{"formula": "TiW3CN3", "sg": "Amm2, orthorhombic", "xc": "MACE-MPA-0 (machine-learned potential)", "G_Hill [GPa]": 187.4, "aggregate Young's modulus Y (VRH) [GPa]": 490.8, "Poisson's ratio (Hill)": 0.309, "aggregate compressional wave velocity VP [km s⁻¹]": 7.056, "polycrystalline shear wave velocity [km s⁻¹]": 3.707, "Debye characteristic temperature from elastic data [K]": 573.9}
{"formula": "PdPt2Pb2", "sg": "R-3m, rhombohedral", "xc": "PET-OMat-S (machine-learned potential)", "G_Hill [GPa]": 17.25, "aggregate Young's modulus Y (VRH) [GPa]": 48.91, "single-crystal elastic constant C11 [GPa]": 116.1, "single-crystal elastic constant C12 [GPa]": 97.79, "single-crystal elastic constant C13 [GPa]": 83.85, "single-crystal elastic constant C33 [GPa]": 126.1}
{"formula": "SrNiBr6", "sg": "R-3m, rhombohedral", "xc": "PET-MAD-S 1.6 (machine-learned potential)", "G_Hill [GPa]": 7.07, "aggregate Young's modulus Y (VRH) [GPa]": 18.69, "single-crystal elastic constant C11 [GPa]": 15.62, "single-crystal elastic constant C12 [GPa]": 11.03, "single-crystal elastic constant C13 [GPa]": 18.36, "single-crystal elastic constant C33 [GPa]": 71.45}
{"formula": "InGaNBi", "sg": "Pmn2_1, orthorhombic", "xc": "PET-OMat-S (machine-learned potential)", "G_Hill [GPa]": 21.63, "aggregate Young's modulus Y (VRH) [GPa]": 57.58, "Poisson's ratio (Hill)": 0.331, "aggregate compressional wave velocity VP [km s⁻¹]": 3.417, "polycrystalline shear wave velocity [km s⁻¹]": 1.718, "Debye characteristic temperature from elastic data [K]": 201.5}
{"formula": "Ca2Cu2SiGe", "sg": "P-6m2, hexagonal", "xc": "PET-OMAD-S (machine-learned potential)", "G_Hill [GPa]": 27.55, "aggregate Young's modulus Y (VRH) [GPa]": 71.88, "single-crystal elastic constant C11 [GPa]": 123.3, "single-crystal elastic constant C12 [GPa]": 71.15, "single-crystal elastic constant C13 [GPa]": 39.81, "single-crystal elastic constant C33 [GPa]": 60.23}
{"formula": "Pb3Zn2Se2Te3", "sg": "Cm, monoclinic", "xc": "DFT (PBEsol)", "G_Hill [GPa]": 11.64, "aggregate Young's modulus Y (VRH) [GPa]": 29.56, "highest phonon frequency at q = 0 for the cell used in the calculation [1/cm]": 235.8, "Poisson's ratio (Hill)": 0.270, "aggregate compressional wave velocity VP [km s⁻¹]": 2.311, "polycrystalline shear wave velocity [km s⁻¹]": 1.297}
{"formula": "K2AsF5", "sg": "I4mm, tetragonal", "xc": "DFT (PBEsol)", "G_Hill [GPa]": 7.83, "aggregate Young's modulus Y (VRH) [GPa]": 20.83, "single-crystal elastic constant C11 [GPa]": 36.36, "single-crystal elastic constant C12 [GPa]": 11.68, "single-crystal elastic constant C13 [GPa]": 13.61}
{"formula": "Ag2CdSiTe4", "sg": "I-42m, tetragonal", "xc": "DFT (PBEsol)", "G_Hill [GPa]": 15.05, "aggregate Young's modulus Y (VRH) [GPa]": 40.90, "single-crystal elastic constant C11 [GPa]": 61.27, "single-crystal elastic constant C12 [GPa]": 41.77, "single-crystal elastic constant C13 [GPa]": 42.31}
{"formula": "LuVN2", "sg": "P6_3/mmc, hexagonal", "xc": "DFT (PBEsol)", "G_Hill [GPa]": 174.3, "aggregate Young's modulus Y (VRH) [GPa]": 425.5, "single-crystal elastic constant C11 [GPa]": 462.4, "single-crystal elastic constant C12 [GPa]": 143.0, "single-crystal elastic constant C13 [GPa]": 127.4, "single-crystal elastic constant C33 [GPa]": 569.2}
{"formula": "In2Ga2AlP5", "sg": "I-4m2", "xc": "PET-OMAD-S (machine-learned potential)", "G_Hill [GPa]": 35.83, "aggregate Young's modulus Y (VRH) [GPa]": 92.42, "single-crystal elastic constant C11 [GPa]": 130.7, "single-crystal elastic constant C12 [GPa]": 32.81, "single-crystal elastic constant C13 [GPa]": 56.58, "single-crystal elastic constant C33 [GPa]": 105.8}
{"formula": "ScCoH6", "sg": "R-3m, rhombohedral", "xc": "DFT (PBEsol)", "G_Hill [GPa]": 55.95, "aggregate Young's modulus Y (VRH) [GPa]": 141.4, "single-crystal elastic constant C11 [GPa]": 203.9, "single-crystal elastic constant C12 [GPa]": 59.88, "single-crystal elastic constant C13 [GPa]": 53.84}
{"formula": "TiIr2Zn", "sg": "P4/mmm, tetragonal", "xc": "PET-OMAD-S (machine-learned potential)", "G_Hill [GPa]": 70.90, "aggregate Young's modulus Y (VRH) [GPa]": 192.8, "single-crystal elastic constant C11 [GPa]": 333.7, "single-crystal elastic constant C12 [GPa]": 141.6, "single-crystal elastic constant C13 [GPa]": 219.3, "single-crystal elastic constant C33 [GPa]": 238.8}